compound, system, theory, remark, result
reaction of ZrF3(OSi(OH)3) with HCl in water to yield Si(OH)4 and ZrF3Cl, "undissociated molecules at 1 mol/L in pure water, no explicit solvent", ωB97M-V/SMD//B3LYP-D4, checked against only a few measurements, reaction Gibbs energy Δ_rG at 25 °C -9.7 kJ/mol; Δ_rE (electronic) -3.4 kJ/mol
the aqueous reaction CH3C(O)OOH + H16GeOSi9 (SMILES [OH][Ge]12[SiH2][SiH]3[SiH2][SiH]([SiH2][SiH]([SiH2]3)[SiH2]1)[SiH2]2) → CH3COOH + H16GeO2Si9 (SMILES [OH][Ge]12[O][SiH2][SiH]3[SiH2][SiH]([SiH2][SiH]([SiH2]3)[SiH2]1)[SiH2]2), "undissociated molecules at 1 mol/L in pure water, no explicit solvent", ωB97M-V/SMD//B3LYP-D4, checked against only a few measurements, reaction Gibbs energy Δ_rG at 25 °C -425.6 kJ/mol; Δ_rE (electronic) -431.5 kJ/mol
aqueous reaction H2O + Ge(OH)(OGeOH) → Ge(OH)2 + Ge(OH)2, "undissociated molecules at 1 mol/L in pure water, no explicit solvent", PBE0-D3(BJ)/SMD//B3LYP-D4, checked against only a few measurements, reaction Gibbs energy Δ_rG at 25 °C -4.6 kJ/mol
the aqueous reaction HF + Si(OH)3(SiH2PH2) → SiF(OH)3 + SiH3(PH2), "undissociated molecules at 1 mol/L in pure water, no explicit solvent", ωB97M-V/SMD//B3LYP-D4, checked against only a few measurements; the continuum hydrates HF too weakly, reaction Gibbs energy Δ_rG at 25 °C -161.9 kJ/mol; Δ_rE (electronic) -149.8 kJ/mol
the aqueous reaction H2O + Ti(OH)3(OTiF2(OH)) → TiF2(OH)2 + Ti(OH)4, "undissociated molecules at 1 mol/L in pure water, no explicit solvent", PBE0-D3(BJ)/SMD//B3LYP-D4, checked against only a few measurements, reaction Gibbs energy Δ_rG at 25 °C 14.0 kJ/mol
reaction HF + Al(OH)2(NHAlF(OH)(H2O))(H2O) → Al(OH)2(NH2)(H2O) + AlF2(OH)(H2O) in water, "undissociated molecules at 1 mol/L in pure water, no explicit solvent", LC-ωPBE-D3(BJ)/SMD//B3LYP-D4, checked against only a few measurements; the continuum hydrates HF too weakly, reaction Gibbs energy Δ_rG at 25 °C -84.1 kJ/mol
reaction HCl + Al(OH)2(OAlCl2(H2O))(H2O) → AlCl3(H2O) + Al(OH)3(H2O) in water, "undissociated molecules at 1 mol/L in pure water, no explicit solvent", PBE0-D3(BJ)/SMD//B3LYP-D4, checked against only a few measurements, reaction Gibbs energy Δ_rG at 25 °C 14.0 kJ/mol
aqueous reaction NH2OH + H16OSi10 (SMILES O[SiH]1[SiH]2[SiH2][SiH]3[SiH2][SiH]([SiH2]2)[SiH2][SiH]1[SiH2]3) → H17NO2Si10 (SMILES NO[Si]1(O)[SiH]2[SiH2][SiH]3[SiH2][SiH]([SiH2]2)[SiH2][SiH]1[SiH2]3) + H2, "undissociated molecules at 1 mol/L in pure water, no explicit solvent", r²SCAN-D4/SMD//B3LYP-D4, checked against only a few measurements, reaction Gibbs energy Δ_rG at 25 °C -70.3 kJ/mol
reaction of Ta(O)(OH)2(NHTa(O)(OH)2) with H2O in water to yield Ta(O)(OH)2(NH2) and Ta(O)(OH)3, "undissociated molecules at 1 mol/L in pure water, no explicit solvent", LC-ωPBE-D3(BJ)/SMD//B3LYP-D4, checked against only a few measurements, reaction Gibbs energy Δ_rG at 25 °C -49.5 kJ/mol
reaction of NH2OH with SiH2(OH)(SbH2) in water to give SiH2(OH)(ONH2) and SbH3, "undissociated molecules at 1 mol/L in pure water, no explicit solvent", ωB97M-V/SMD//B3LYP-D4, checked against only a few measurements, reaction Gibbs energy Δ_rG at 25 °C -74.7 kJ/mol; Δ_rE (electronic) -69.3 kJ/mol
reaction of HOCl with GeH2(OH)(SiH3) in water to give HCl and GeH2(OH)(OSiH3), "undissociated molecules at 1 mol/L in pure water, no explicit solvent", ωB97M-V/SMD//B3LYP-D4, checked against only a few measurements, reaction Gibbs energy Δ_rG at 25 °C -366.0 kJ/mol; Δ_rE (electronic) -372.1 kJ/mol